Task: estimate the HSE06 result for interstitial Ir in gallium nitride (GaN) (charge +2, spin 1/2, about Cs symmetry, nucleus: Ga with 4 N at 1.90 to 1.92 Å, 3.49 Å from the atom with the most spin) (remark: this charge is never the stable one; the isotropic part lacks core polarization).
Answer: A$_{iso}$(⁶⁹Ga) 1.82 MHz and anisotropic part (A∥ − a$_{iso}$)/2 of the ⁶⁹Ga hyperfine interaction 5.82 MHz

Q: What does LC-ωPBE-D3(BJ)/SMD//B3LYP-D4 give for rupture of the Si-N bond of Si(NHSiH$_3$)(NH$_2$)$_2$-NHSiH$_3$ (cluster model of silicon nitride) in aqueous solution by the anion HO$_2$⁻ with its O-O bond kept (3 additional explicit H₂O, etchant at 1 mol L⁻¹, associative reaction path) (remark: this method missed its lab check; in ωB97M-V/SMD it lies below a neighboring minimum, so is no barrier from that side)?
A: The relative Gibbs energy of TS1 (Si-O formation, 25 °C, separated reactants taken as zero) is 39.7 kJ/mol.

Task: estimate the optB88-vdW//rev-vdW-DF2 result for the decomposition of adsorbed CoH(PF$_3$)$_4$ to adsorbed Co(PF$_3$)$_4$ and adsorbed H on silicon-terminated CoSi$_2$(111) with 6.1 preadsorbed silicon atoms per square nanometer (lateral cell area: 1.49 nm²) (remark: the same calculation in rev-vdW-DF2 missed its lab check on clean surfaces' barriers; the surface itself rearranges; the barrier may be too low, as DFT didn't follow the whole path).
Answer: E$_a$ of the reverse step, with the products adsorbed apart as the reference 1.40 eV

Q: What does DD-r2SCAN give for the complex formed by a vacant Ga site and substitutional N on the O site in beta-Ga$_2$O$_3$ (CN(Ga site) = 4 O at 1.84 Å on average, CN(O site) = 3 Ga at 1.87 Å on average, total moment 0 μ_B in the -2 charge state and 1 μ_B in the -3 charge state) (remark: one charge is never the lowest (negative U); a lower electronic state was found; the pair isn't bound at some charges; one vibration describes it poorly; from an extrapolated curve; such values missed their lab check)?
A: The S (q = -3, from the q = -2 geometry) is 130.

Q: What does r2SCAN ΔSCF give for a Hf atom (bonded to 6 O at 2.05 to 2.37 Å and 1 N at 2.09 Å; bonded to the added N; 2.8 Å into the orthorhombic Hf0.5Zr0.5O2 from the electrode's outer plane that the polarization points towards) at interstitial N (1.5 Å outside the electrode's outer plane that the polarization points towards) in a stack of orthorhombic Hf0.5Zr0.5O2 between TiN(111) electrodes with 5.6 more O per nm² (remark: atoms' shifts narrowly missed their lab check; one small model of the interface; the oxide has a head-to-head domain wall; includes a wider rearrangement of the stack; without the defect, a final state screened by an electron from the metal, up to 1 eV under the poorly screened one; a final state screened by an electron from the metal, up to 1 eV under the poorly screened one; the frozen core made Hf's shifts 21% too large in test molecules)?
A: The Hf 4f BE shift vs. the same atom without the defect is -0.47 eV.

Q: What does PBEsol give for the band of the antisymmetric Mo-O stretch of O bonded to C and three Mo (one mode per cell) at the reacting site before the step OMe* → O* + CH3* (earlier: OMe is adsorbed alone) on pristine Mo(110) (A$_{cell}$ = 1.1 nm²) (remark: such values missed their lab check in r2SCAN+rVV10)?
A: The vibrational frequency in the harmonic approximation is 321 cm^-1.

Task: estimate the harmonic transition-state theory on optB88-vdW//rev-vdW-DF2 result for the reaction Rh(C2H4)2(Cp)* → Rh(cyclo[CCHCHCHCH])(C2H4)2* + H* on Al/Rh-terminated RhAl(110) (remark: the same calculation in rev-vdW-DF2 missed its lab check on barriers; an adsorbate's ring lies on the surface, and has nearly left its metal).
Answer: base-10 logarithm of the per-site reverse rate constant in s⁻¹ at 300 °C and unit coverages -0.7

Q: What does RPBE//rev-vdW-DF2 give for the surface reaction N$_2$O* → NO* + N* over Ir(111) in the presence of 3.1 adsorbed acac groups per nm² (1.61 nm² cell, acac: acetylacetonate) (remark: not checked against measurements; an adsorbed state may be short-lived; the layer rearranges into a lower form than its reference; the layer has a lower arrangement that the search missed; the search may have missed a lower arrangement of the layer)?
A: The ΔE$_{rxn}$ (species adsorbed separately) is -0.72 eV.

Q: What does r²SCAN give for MgZnO2 (Pmc21) with Ga on 12.5% of the Zn sites (2.6×10²¹ cm⁻³) (ordered alloy, periodic array of neutral dopants, at the undoped r2SCAN lattice, no spin-orbit coupling) (remark: not checked against measurements)?
A: The Fermi level referenced to the CBM in the charged, jellium-compensated undoped cell with as many conduction electrons is 1.576 eV.

Q: What does r2SCAN-D4//ωB97X-D3(BJ) give for the gas-phase ion-pair formation e⁻ + NEtMe2 → NMe2⁺ (rearranged) + C2H5⁻ + e⁻ (parent molecule: ethyldimethylamine) (remark: not checked against measurements)?
A: The minimum energy thermochemically required for the reaction at 0 K is 9.28 eV.

Q: What does HSE06 ΔSCF on r2SCAN+rVV10 geometries give for a surface Ti atom (bonded to 5 O, and to F of the adsorbate; 1.3 Å below the adsorbate-free surface's top heavy atom; one of 2 alike) beside reacted F2 (split into 2 × F (on Ti)) on hydroxyl-covered anatase TiO$_2$(001) with a terminal OH density of 4.7 × 10¹⁴ cm⁻² (coverage = 0.78/nm2) (remark: its lab check passed, but had no case like this; the real surface's full reconstruction is left out; other products may be lower; less sure for a transition metal in a compound)?
A: The Ti 2p3/2 relative binding energy (substrate line set to zero) is -0.03 eV.

Task: estimate the TASK on r2SCAN geometries result for R3m InGaZnO$_4$ with 11.1% of the Zn atoms replaced by Sb (1.4×10²¹ cm⁻³) (crystalline, Ga and Zn in distinct layers, ordered neutral dopants, lattice constants fixed at pristine r2SCAN values, dopant site symmetry m, SOC neglected) (remark: not checked against measurements; another form is close in energy, and other methods may prefer it; one dopant per cell can't show mixed charge states).
Answer: free electrons per dopant 1

Task: estimate the HSE06 ΔSCF on r2SCAN geometries result for Be on Si's site next to P on Si's site in 4H-SiC [P63mc] (4H polytype, charge -1, on the Si site with 4 C at 1.88 to 1.89 Å and the Si site with 4 C at 1.89 to 1.90 Å, atom: P with 4 C at 1.76 to 1.84 Å, part of the defect) (remark: such values missed their lab check, which had only other elements).
Answer: P 2p binding energy minus that of phosphorus substituting for silicon in charge state +1 -0.99 eV

Q: What does RPBE//rev-vdW-DF2 give for the formation of Al(CH$_3$CH(CH$_2$)CH$_3$)2Cl* and NiCl* from Al(CH$_3$CH(CH$_2$)CH$_3$)2* and NiCl$_2$* on the Al termination of Ni$_2$Al$_3$(10-11) (remark: this method puts whole depositions too far uphill)?
A: The ΔE$_{rxn}$ (species adsorbed separately) is 0.05 eV.

Task: estimate the HSE06 result for the complex formed by interstitial K and substitutional C on the O site in alpha-quartz SiO$_2$ (charge +1, spin 1, about C1 symmetry, nucleus: Si with 3 O at 1.59 to 1.63 Å and 1 C at 1.82 Å, 1.82 Å from the atom with the most spin) (remark: the isotropic part lacks core polarization).
Answer: A$_{iso}$(²⁹Si) 30.8 MHz and ²⁹Si dipolar hyperfine coupling T (A∥ = a$_{iso}$ + 2T) 1.58 MHz

Task: estimate the HSE06 on r2SCAN geometries result for an O atom (bonded to 2 Ga and 1 Zn at 1.81 to 2.04 Å) in non-crystalline In–Ga–Zn oxide with [In]:[Ga]:[Zn] = 1:4:1 (quenched, defect-free, sample ID 6) (remark: such values missed their lab check; a learned potential made the glass).
Answer: ¹⁷O quadrupolar coupling constant C_Q 5.11 MHz

Task: estimate the RPBE on rescaled r2SCAN geometries result for the substitutional Zn-F pair (both on Cu sites) in Cu [No. 225] (108-site supercell, pair separation 4.33 Å, ideal site separation 4.37 Å, 1 common host neighbor) (remark: the same calculation in r2SCAN missed its lab check on indium's pairs in Cu and Ag).
Answer: pair binding energy (positive when binding is favorable) 0.001 eV

Task: estimate the r2SCAN+rVV10 result for polar orthorhombic (Pca21) ZrO$_2$ with Sc on 3.12% of the cation sites and H on 1.56% of the anion sites (no applied stress, one SQS realization with cell contents Zr$_{31}$ScO$_{63}$H).
Answer: effective coordination number of Sc 6.9, mean bond length around Sc 2.154 Å, effective coordination number of Zr 6.8, mean bond length around Zr 2.145 Å, effective coordination number of O 3.4 and mean bond length around O 2.144 Å

Q: What does ωB97M-V/SMD//B3LYP-D4 give for Ga–N bond scission in Ga(OH)$_2$(H$_2$O)-NH$_2$, a molecular model of GaN, via acidic hydrolysis with H$_3$O⁺ in water (hydrolysis reaction, 3 additional explicit waters, etchant concentration 1 mol/L) (remark: this method missed its lab check; the metal has fewer neighbors than in many solids, so may react far more easily than its film; the metal may hold too few waters; ωB97M-V's barriers on metals are below measured ones)?
A: The gas-phase electronic energy term in the Gibbs free energy barrier ΔG‡ at 25 °C is 20.2 kJ/mol, the implicit solvation term in ΔG‡ (25 °C) is 28.4 kJ/mol, the ZPE contribution to ΔG‡ at 25 °C is -3.1 kJ/mol, the thermal enthalpy correction to ΔG‡ (excluding ZPE) at 25 °C is -1.8 kJ/mol and the −TΔ‡S (25 °C) is 6.6 kJ/mol.

Task: estimate the binary-encounter-Bethe (BEB) theory on Hartree-Fock orbitals with an ωB97M-V threshold result for gaseous ZrCp2 (name: bis(cyclopentadienyl)zirconium) (remark: not checked against measurements).
Answer: total EI cross section (8 eV) 1.36 Å²

Q: What does r2SCAN-D4/SMD//B3LYP-D4 give for Sc-O bond breaking by HF(aq) plus H$_3$O⁺(aq) in Sc$_2$O$_3$ modeled as a Sc(OH)F(H$_2$O)-OSc(OH)$_2$(H$_2$O) cluster (3 additional explicit water molecules, 1 M pre-associated etchant, alternative to the lowest pathway found, incoming group binds to the metal first) (remark: this method missed its lab check; the metal has fewer neighbors than in many solids, so may react far more easily than its film; the metal may hold too few waters; ωB97M-V's barriers on metals are below measured ones; forms with a further bridge, which can be much lower, were left out)?
A: The activation free energy at 25 °C (largest rise from the reactants or any earlier minimum) is 49.6 kJ/mol.

Q: What does HSE06 on r2SCAN geometries give for an O atom (bonded to 1 In, 1 Ga and 1 Zn; 3.31 Å from the defect) at an O vacancy with one H 2.1 Å away (charge -1; as H on metal; the missing O was bonded to 2 In, 1 Ga and 1 Zn; the metals nearest to the vacant site are In at 1.3 Å, In at 2.1 Å, Ga at 2.3 Å, Zn at 2.7 Å and Ga at 3.4 Å) in a-InGaZnO$_4$ cooled at a rate of 3 × 10¹² K/s (remark: such values missed their lab check; a learned potential made the glass; metals trap two of the electrons, and in HSE06 such forms are almost never as stable as charge +1)?
A: The ¹⁷O quadrupolar coupling constant C_Q is 4.42 MHz.

Q: What does RPBE//rev-vdW-DF2 give for the dissociation of adsorbed COH into adsorbed CO and H on the Al/Ru-terminated RuAl(110) surface (remark: not checked against measurements)?
A: The ΔE$_{rxn}$ (species adsorbed separately) is -1.18 eV.

Task: estimate the r2SCAN ΔSCF result for an O atom (neighbours Ga at 1.88 Å (which has 3 O), Ga at 1.92 Å (5 O), Zn at 1.99 Å (4 O); 1.79 Å from the defect) at an O vacancy with one H 4.0 Å away (charge -1; as H on metal; the missing O was bonded to 2 Ga and 2 Zn; the metals nearest to the vacant site are Ga at 1.3 Å, Zn at 1.8 Å, Zn at 2.1 Å, Zn at 3.2 Å and Zn at 3.4 Å) in amorphous Ga-Zn oxide (Ga:Zn = 1:1) (remark: not checked against measurements; a learned potential made the glass; metals trap two of the electrons; without the cell's charged background, about 0.2 eV higher per unit of positive charge).
Answer: O 1s chemical shift in binding energy, referenced to the average of all O sites in the defect-free film -1.19 eV

Task: estimate the result of a mean-field microkinetic model on RPBE//rev-vdW-DF2 (worse than guessing on published processes) for thermal ALD of MoSi2 on Si-terminated hexagonal MoSi2(10-11) from MoH2Cp2, then SiH4, then H2 (doses: 10 Pa for 2 s then 100 Pa for 10 s then 100 Pa for 10 s, with 5 s purges) (remark: this model missed its lab check; growth from the precursor alone may be false; the model has no sink for the precursor's carbon, so any that stays limits growth; no growth of MoSi2; that may be false, as this functional puts deposition too far uphill).
Answer: net growth per cycle (GPC) of Mo at 100 °C 0.00 atoms/nm², net growth per cycle (GPC) of Si at 100 °C 0.00 atoms/nm², net growth per cycle (GPC) of Mo at 200 °C 0.00 atoms/nm², net growth per cycle (GPC) of Si at 200 °C 0.00 atoms/nm², net growth per cycle (GPC) of Mo at 300 °C 0.00 atoms/nm² and net growth per cycle (GPC) of Si at 300 °C 0.00 atoms/nm²

Q: What does PBEsol give for gold diffusion along the Σ5 (210)[001] symmetric tilt grain boundary in fcc rhodium (remark: the same calculation in r2SCAN missed its lab check)?
A: The Au–V pair migration energy along [001] (Rh sites) is 1.64 eV, the Au–V pair migration energy along [1-20] (Rh sites) is 1.82 eV, the E$_m$ of the Au interstitial/interstitialcy along [001] is 1.57 eV and the E$_m$ of the Au interstitial/interstitialcy along [1-20] is 2.17 eV.

Task: estimate the RPBE//r2SCAN+rVV10 result for the etch step CF3I(g) → CF3 (on 1 O) + I (on 3 In) (CF3I breaking its C-I bond) on pristine (111) facet of bixbyite-phase In$_2$O$_3$ (1.78 nm² slab model) (remark: not checked against measurements).
Answer: adsorption energy E$_{ads}$ before reaction (negative = exothermic) 0.06 eV and reaction energy from separated reactants to product -2.14 eV

Task: estimate the r²SCAN result for an In atom (neighbours O at 2.10, 2.11, 2.12, 2.13, 2.21 and 2.40 Å; nearest metal Ga at 3.13 Å; 4.81 Å from the defect) at an O vacancy (charge +1; the missing O was bonded to 1 In and 2 Ga; nearest metals Ga at 1.6 Å, In at 1.8 Å, Ga at 2.6 Å, Ga at 3.3 Å and In at 3.4 Å) in amorphous In-Ga-O with In:Ga = 1:2 (remark: not checked against measurements; a learned potential made the glass; this method's Ga and In couplings were 30 to 70% too small in two measured radicals; the isotropic part lacks core polarization; this form is never the stable one in HSE06).
Answer: isotropic ¹¹⁵In HFCC 64.9 MHz, ¹¹⁵In hyperfine interaction along the principal axis of weakest coupling 61.7 MHz, ¹¹⁵In hyperfine interaction along the principal axis of second-strongest coupling 62.2 MHz and largest-magnitude eigenvalue of the In-115 hyperfine matrix 70.8 MHz

Task: estimate the r²SCAN result for an O atom (bonded to 2 Ga; 2.38 Å from the defect) at interstitial H (charge -1; as a hydroxyl; nearest metals Zn at 2.5 Å, Ga at 2.5 Å, Zn at 2.6 Å, Ga at 2.8 Å and Ga at 3.0 Å) in amorphous Ga-Zn oxide (Ga:Zn = 5:1) (remark: not checked against measurements; a learned potential made the glass; metals trap two of the electrons; without the cell's charged background, about 0.2 eV higher per unit of positive charge; with the core hole its sign may differ).
Answer: initial-state chemical shift of the O 1s binding energy from its mean in the defect-free film -1.02 eV and initial-state O 1s core-level binding energy shift relative to the same atom in the defect-free structure 0.06 eV

Task: estimate the r2SCAN-D4/SMD//B3LYP-D4 result for Si–N bond cleavage in SiF$_3$-N(CH$_3$)$_2$ (a cluster model of SiCN) by HF in aqueous solution (3 additional explicit H₂O, etchant at 1 mol L⁻¹, associative reaction path) (remark: this method missed its lab check).
Answer: ΔG$_{PC}$ relative to isolated reactants (T = 25 °C) -120.7 kJ/mol

Task: estimate the r²SCAN result for an O atom (bonded to 2 In and 2 Zn; 3.74 Å from the defect) at interstitial H (charge -1; as a hydroxyl; nearest metals Zn at 2.5 Å, Zn at 2.6 Å, In at 2.7 Å, In at 2.7 Å and In at 2.8 Å) in amorphous In-Zn-O with In:Zn = 5:1 (remark: such values missed their lab check; a learned potential made the glass; it may ionize in a larger cell; metals trap two of the electrons, and in HSE06 such forms are almost never as stable as charge +1).
Answer: ¹⁷O quadrupolar coupling constant C_Q 1.31 MHz and asymmetry parameter η of the electric field gradient tensor 0.36

Q: What does r2SCAN+rVV10 give for the reaction O-AlMeCl* + O3 → O-AlCl(CH2-OOOH)* (oxidant's insertion; following O-H* + AlMe2Cl → O-AlMeCl* + CH4; the grafted Al is bonded to one O and two OH of the surface) on hydroxylated α-Al2O3(0001), with 15.3 bridging OH per nm² (1.37 nm² cell)?
A: The zero-point energy correction to the activation energy from the adsorbed state is -0.15 eV, the zero-point vibrational energy (ZPVE) correction to the TS energy, relative to the separated reactants is -0.11 eV, the change in the pre-reaction adsorption energy on including ZPE is 0.04 eV and the change in zero-point energy from the separated reactants to the product is 0.16 eV.